## SrAu<sub>2</sub>Sn<sub>2</sub>(010) surface (space group P2<sub>1</sub>/m), 6.9 Å film
DFT-PBEsol results
WF: 3.88 eV

## Cu<sub>5</sub>Ge(100) surface (space group C2/m), 11.4 Å film
r2SCAN+SOC results
WF: 4.20 eV

## FeNi<sub>5</sub>(110) surface (space group P4/mmm), 6.9 Å film
r2SCAN+rVV10 results
WF: 4.87 eV

## SrCuBi(11-20) surface (space group P-6m2), 18.2 Å film
DFT (LDA) results
WF: 3.66 eV

## Sr<sub>2</sub>Cu<sub>3</sub>Al<sub>6</sub>(10-10) surface (space group P-62m), 20.1 Å film
v2-sregTM results
WF: 3.04 eV

## ZrPd2Cu (space group I4/mmm), (100) surface, 7.9 Å film
r2SCAN+rVV10 results
WF: 4.26 eV

## IrCo(001) surface (space group I4<sub>1</sub>/amd), 9.3 Å film
DFT-r2SCAN results
remark: doubtful
WF: 5.08 eV

## Ta<sub>3</sub>Ni<sub>2</sub>(110) surface (space group I4/mmm), 4.5 Å film
DFT (LDA) results
WF: 4.80 eV

## V<sub>4</sub>WIr<sub>5</sub>(110) surface (space group P4/mmm), 5.8 Å film
DFT-PBEsol results
WF: 4.93 eV

## NiI<sub>3</sub> (space group R-3), two-dimensional structure, 2 layers
HSE06+D3(BJ) results
WF: 6.20 eV

## Ti<sub>3</sub>Rh(001) surface (space group Cmcm), 17.5 Å film
DFT-r2SCAN results
WF: 4.24 eV

## La2C2O, (010) film, about 9 Å thick (on the ordered crystal's own axes), with Si for the outermost C
HISS results
WF: 3.26 eV

## Ir(0001) surface (space group P6<sub>3</sub>/mmc), 11.1 Å film
HISS results
WF: 5.81 eV
expt.: Ir (Fm-3m): work function = 5.3 eV (polycrystal, Richardson value with fitted prefactor, thermionic emission)

## ordered Hf<sub>0.8</sub>Ti<sub>0.2</sub>C, film, in (100) orientation,, about 7 Å thick ({310} on the underlying cubic axes), with Ge for the outermost C
HSEsol+SOC results
WF: 3.77 eV

## A15 Cr(001) surface, 12.9 Å film
DFT-r2SCAN results
WF: 4.91 eV
expt.: Cr (Im-3m): work function = 4.4 eV (polycrystal, preferred literature value)

## WPtCu(100) surface (space group P4/nmm), 5.5 Å film
vdW-DF results
WF: 4.41 eV